Calculated properties

reaction NbCp(CO)4(g) + 2 SiH4(g) → NbSi2(s) + 5/3 CH3CCH(g) + 4 CO(g) + 19/6 H2(g); r2SCAN+rVV10//rev-vdW-DF2 (remark: this method missed its lab check, putting depositions too far uphill); reaction energy without zero-point or thermal corrections: 4.34 eV; free energy change of the reaction at 200 °C, 1 bar of each gas: 0.17 eV; free energy change of the reaction at 300 °C, 1 bar of each gas: -0.64 eV; free energy change of the reaction at 400 °C, 1 bar of each gas: -1.45 eV
OH-terminated amorphous Al2O3 (7.2 OH nm⁻²), reaction O-H* + Ru(tmm)(CO)3 → O-Ru(CO)3(tmm·H)* (Ru(tmm)(CO)3 = tricarbonyl(trimethylenemethane)ruthenium) at a full inhibitor layer of acetylacetone (enol) (bound by Hacac + OH* → C5H7O2* + H2O; 3.6 per nm²), less one molecule per cell,, 10 Pa gas pressure, 1.11 nm² cell; transition-state theory on optB88-vdW//r2SCAN+rVV10 (remark: not checked against measurements; an unconfirmed saddle; one patch of a glass that a learned potential made; the slab has a lower form; with estimated vibrations); Arrhenius activation energy referenced to the adsorbed state at 250 °C: 1.57 eV; log10 of the rate constant from the adsorbed state in s⁻¹ at 250 °C: -3.2; log10(k_rev/s⁻¹) at 250 °C: 4.0; log10 of the site-normalised forward rate (s⁻¹) at 250 °C, reverse step neglected: -11.8
elemental silicon, point defect Te_Si, charge-state-specific ground-state geometry; DD-r2SCAN; isotropic elastic dipole in charge state +2 with the Fermi level at the VBM (positive for lattice expansion): 8.4 eV
alpha-tellurium(IV) oxide, point defect Ti_Te; DFT-r2SCAN (remark: this charge state isn't settled); nearest-neighbour distance d_NN of Ti (neighbour: O), charge +3: 1.72 Å; Ti displacement from the ideal lattice site, charge state +3: 0.90 Å; nearest-neighbour distance d_NN of Ti (neighbour: O), charge 0: 1.76 Å; Ti displacement from the ideal lattice site, charge state 0: 0.26 Å; nearest-neighbour distance d_NN of Ti (neighbour: O), charge -2: 1.81 Å; Ti displacement from the ideal lattice site, charge state -2: 0.42 Å
amorphous indium-zinc oxide (2:1 In:Zn), O atom (bonded to 2 In and 2 Zn at 2.05 to 2.13 Å), defect-free quenched configuration #1; HSE06 on r2SCAN geometries (remark: such values missed their lab check; a learned potential made the glass; the sign means little, as η is near 1); ¹⁷O quadrupole coupling C_Q (eQV_zz/h): 2.89 MHz
RuCl3⁻ + O dissociation channel of electron attachment to an isolated RuOCl3 molecule; PBE0-D3(BJ)//ωB97X-D3(BJ) (remark: not checked against measurements); thermodynamic threshold (T = 0 K): 0.42 eV
reaction AlH(N(CH3)2)2* → AlH(N(CH3)2)* + N(CH3)2* on Al-terminated Al3Ta(110); RPBE//rev-vdW-DF2; E_a from the adsorbed reactant: 1.15 eV; energy of the activated complex relative to the reactant in the gas phase: -0.56 eV
vacuum-separated HfO2 (011) slab containing 8 cation planes and constructed from the non-centrosymmetric orthorhombic structure (space group Pca2_1), bulk P along [001], H2O surface density of 1 per 37 Å² on each of the two faces; r2SCAN+rVV10 (remark: not checked against measurements; sensitive to the arrangement of H); E_vac at the face with positive polarisation charge referenced to E_vac at the face with negative polarisation charge: -2.39 eV
nickel monoaluminide (Pm-3m, No. 221), free-standing 1.07 nm diameter [111] nanowire, 38 atoms per unit cell, composition Al19Ni19; DFT-r2SCAN (remark: this method missed its lab check on elements' work functions); work function: 4.75 eV
free-standing α-Ga2O3(11-20) slab (corundum, R-3c) with 6 cation layers, indices defined for lattice constants 5.0, 5.0, 13.4 Å, nothing adsorbed; r2SCAN+rVV10 (remark: not checked against measurements); longitudinal surface stress along the 5.33 Å edge of the surface cell (negative if compressive): 1.43 N/m; surface stress perpendicular to the 5.33 Å cell edge (tensile positive): 3.86 N/m; shear surface stress abs(f_12) (axis 1 along the 5.33 Å lattice vector): 1.15 N/m
2H-moly disulfide, point defect F_S; DFT-HSE06 (remark: this method missed its lab check); (0/1+) thermodynamic transition level above the valence band edge: 0.51 eV; donor ionization energy (0/1+): 0.94 eV
amorphous multicomponent oxide with In, Ga and Zn cations in a mole ratio of 1:4:1, O atom (neighbours Ga at 1.88 Å (which has 5 O), Ga at 1.89 Å (5 O), Ga at 2.02 Å (5 O); H at 2.18 Å; 2.18 Å from the defect) at interstitial H (charge 0; as H on metal; nearest metals Zn at 2.0 Å, Ga at 2.1 Å, Ga at 2.6 Å, Ga at 2.9 Å and Ga at 3.2 Å); HSE06 on r2SCAN geometries (remark: a learned potential made the glass; this form is never the stable one in HSE06); ¹⁷O a_iso: -45.0 MHz; ¹⁷O hyperfine tensor eigenvalue closest to zero: -24.0 MHz; ¹⁷O HFC tensor principal value of intermediate magnitude: -25.0 MHz; ¹⁷O hyperfine principal value (largest in magnitude): -87.0 MHz
CH3CCHC(CH3)O* → CH3CCHCCH3* + O* on the Al-terminated θ-CuAl2(001) surface; r2SCAN+rVV10//rev-vdW-DF2 (remark: the same calculation in rev-vdW-DF2 missed its lab check); E_a from the adsorbed reactant: 0.38 eV
removal of one chlorine atom from an isolated RuClBr molecule to leave RuBr; B2GP-PLYP-D3(BJ)//ωB97X-D3(BJ) (remark: not checked against measurements); bond dissociation energy at 0 K: 3.82 eV
clean (010) face of orthorhombic NiSi (Pnma, shortest axis b), O atom (bonded to H and C, and to Ni of the surface) of intact adsorbed HCOOH, adsorption density 0.89 nm⁻²; PBEsol ΔSCF on r2SCAN+rVV10 geometries (remark: its lab check passed, but had no case like this; the thin slab distorts; the surface is metastable, as it has a lower form); O 1s core-level binding energy (CLBE, Fermi-level reference, aligned to one measured peak): 532.93 eV
gas-phase dissociative electron attachment e⁻ + In(acac) → In + acac⁻, acac: acetylacetonato; r2SCAN-D4//ωB97X-D3(BJ) (remark: not checked against measurements); thermodynamic threshold (T = 0 K): 1.16 eV
amorphous indium-gallium oxide (1:2 In:Ga), In atom (with a share of the trapped electrons; neighbours O at 2.14, 2.18, 2.19, 2.22 and 2.38 Å; nearest metal Ga at 2.68 Å; 1.9 Å from the defect) at an O vacancy (charge 0; the missing O was bonded to 2 In and 2 Ga; nearest metals Ga at 1.5 Å, In at 1.9 Å, In at 2.3 Å, Ga at 2.5 Å and Ga at 3.4 Å); DFT-r2SCAN (remark: a learned potential made the glass); defect-induced increase in the s-electron population of the atom's sphere: 0.08
amorphous In-Ga-Zn oxide (In:Ga:Zn = 3:2:1), In atom (with a share of the trapped electrons; neighbours O at 2.11, 2.14, 2.28 and 2.57 Å; nearest metal In at 2.87 Å; 2.08 Å from the defect) at an O vacancy (charge 0; the missing O was bonded to 2 In and 2 Ga; nearest metals In at 2.1 Å, In at 2.1 Å, Ga at 2.1 Å, Ga at 2.4 Å and In at 3.5 Å); r2SCAN ΔSCF (remark: not checked against measurements; a learned potential made the glass); In 3d XPS binding energy shift vs. the mean over In atoms in the defect-free film: -0.45 eV
a-InGaZnO4 (cooling rate 3 K/ps), O atom (bonded to 1 In and 2 Zn at 1.87 to 2.07 Å), defect-free quenched configuration #1; HSE06 on r2SCAN geometries (remark: such values missed their lab check; a learned potential made the glass); ¹⁷O quadrupole coupling C_Q (eQV_zz/h): 3.68 MHz
m-HfO2 (001) slab in vacuum (P21/c, 6 cation layers), 2×1 cell, bare, doped with 2 Al for Hf and 1 O vacancy per 53 Å² cell, dopants in the outermost cation layer; one-shot HSE06 on r2SCAN+rVV10 orbitals and geometries (remark: not checked against measurements; the k-mesh can miss a band edge); ionization energy of the surface near the dopants: 8.35 eV; far-side ionization potential (IP): 7.95 eV; electron affinity of the surface near the dopants: 3.17 eV; E_vac − E_CBM at the far surface: 2.78 eV; theoretical bandgap (counting any surface states): 5.2 eV
gas-phase reaction SeH(tBu) → SeH2 + Me2C=CH2; transition-state theory on r2SCAN-D4//PBE0-D3(BJ) (remark: not checked against measurements; the program warned about an electronic state); common logarithm of the unimolecular rate coefficient in the high-pressure limit (s⁻¹), 200 °C: -6.7; common logarithm of the unimolecular rate coefficient in the high-pressure limit (s⁻¹), 300 °C: -3.1; common logarithm of the unimolecular rate coefficient in the high-pressure limit (s⁻¹), 400 °C: -0.5
gas-phase ion-pair formation e⁻ + SiMeI2 → SiI2⁻ + CH3⁺ + e⁻; B2GP-PLYP-D3(BJ)//ωB97X-D3(BJ) (remark: not checked against measurements); thermodynamic threshold (T = 0 K): 10.15 eV
amorphous multicomponent oxide with In, Ga and Zn cations in a mole ratio of 1:3:6, O atom (bonded to 2 In and 1 Zn; 3.19 Å from the defect) at interstitial H (charge +1; as a hydroxyl; nearest metals Ga at 2.4 Å, In at 2.6 Å, In at 2.6 Å, Zn at 2.7 Å and Zn at 2.9 Å); DFT-r2SCAN (remark: not checked against measurements; a learned potential made the glass; without the cell's charged background, about 0.2 eV higher per unit of positive charge; with the core hole its sign may differ); ΔE_B(O 1s, initial state) with respect to the pristine-film O average: -0.36 eV; defect-induced initial-state shift in the O 1s binding energy of the same atom: 0.08 eV
gaseous SeOBr2, name: dibromooxoselenium; ωB97M-V//ωB97X-D3(BJ); contribution of oxygen 2p atomic orbitals to the molecular orbital that loses an electron on vertical ionization: 50 %; contribution of bromine 4p atomic orbitals to the molecular orbital that loses an electron on vertical ionization: 33 %; contribution of selenium 4p atomic orbitals to the molecular orbital that loses an electron on vertical ionization: 8 %; contribution of selenium 4s atomic orbitals to the molecular orbital that loses an electron on vertical ionization: 6 %; rms radius of the hole orbital for vertical ionization: 2.0 Å
OH-terminated amorphous SiO2 (4.1 OH nm⁻²), reaction O-H* + SiH(NMe2)3 → O-SiH(NMe2)2* + HNMe2 (SiH(NMe2)3 = tris(dimethylamino)silane) at a full inhibitor layer of (dimethylamino)trimethylsilane (bound by SiMe3(NMe2) + H* → SiC3H9* + C2H7N; 2.8 per nm²), cell footprint 1.45 nm²; ωB97M-V//r2SCAN+rVV10 (remark: not checked against measurements; one patch of a glass that a learned potential made; the slab has a lower form); reaction energy from the separated reactants to the separated products: 0.10 eV
amorphous multicomponent oxide with In, Ga and Zn cations in a mole ratio of 1:1:4, In atom (with a share of the trapped electrons; neighbours O at 2.10, 2.20, 2.30 and 2.40 Å; nearest metal Zn at 2.68 Å; 4.08 Å from the defect) at interstitial H (charge -1; as a hydroxyl; nearest metals Ga at 2.4 Å, Zn at 2.5 Å, Zn at 2.6 Å, Ga at 2.8 Å and Ga at 3.0 Å); HSE06 ΔSCF on r2SCAN geometries (remark: not checked against measurements; a learned potential made the glass; it may ionize in a larger cell; metals trap two of the electrons, and in HSE06 such forms are almost never as stable as charge +1; without the cell's charged background, about 0.2 eV higher per unit of positive charge); In 3d XPS binding energy shift vs. the mean over In atoms in the defect-free film: -0.68 eV
MoOCp adsorbed on Mo(321); r2SCAN+rVV10//rev-vdW-DF2 (remark: the same calculation in rev-vdW-DF2 missed its lab check); E_f (vs. Mo(s), CH4(g), H2O(g), H2(g)): 2.38 eV
a-CaMgSi2O6, reaction Si-O + H2O → Si-OH + H-O of one molecule with one Si-O bond, attack on the Si of an SiO5 unit at one 1.7 Å bond chosen for a low saddle point, leaving O shared by 2 Si with a bridging angle of 126°; r2SCAN on r2SCAN+rVV10 geometries (remark: barely checked against measurements; a learned potential made the glass; other bonds change too; probably about 0.2 eV too low, to judge by coupled cluster on molecules; the search is unsure in glasses with a metal; includes the molecule's move from another atom, where it may react more easily); activation energy relative to the molecule's lowest-energy state next to the bond: 0.40 eV
Ni_Si at the NiSi2(111)/3C-SiC(111) coincidence interface with Si termination on both sides, one antisite atom per 1.13 nm², 9:13 coincidence of surface cells, 13.9° rotation, SiC strained by 2.9% and 2.9%; RPBE (remark: not checked against measurements; an idealized interface, with no sites tried inside the SiC); minimum segregation energy over all sites, relative to a substitutional site in bulk NiSi2 (negative if bound): 0.15 eV
MoO2I⁻ + I dissociation channel of electron attachment to an isolated MoO2I2 molecule; B2GP-PLYP-D3(BJ)//ωB97X-D3(BJ) (remark: not checked against measurements); thermodynamic threshold (T = 0 K): 0.75 eV
decomposition of chemisorbed or physisorbed SiH2N(CH3)2 to surface-bound SiHN(CH3)2 and H on Co/Si-terminated CoSi(100); rev-vdW-DF2 (remark: not checked against measurements); reaction energy with each species adsorbed separately: 0.32 eV
zinc monoxide, point defect P_O, charge 0, spin 1/2, about C1 symmetry, nucleus: O with 4 Zn at 1.96 to 1.99 Å, 3.29 Å from the atom with the most spin; DFT-HSE06; ¹⁷O A_iso: -12.1 MHz; anisotropic ¹⁷O hyperfine coupling constant b (A∥ = a + 2b): -5.14 MHz; nuclear quadrupole coupling constant of ¹⁷O: -0.60 MHz; asymmetry parameter η: 0.84; Voronoi spin population of the atom: 0.030 electrons; s-projected spin magnetization within the atom's PAW sphere: 0.002 electrons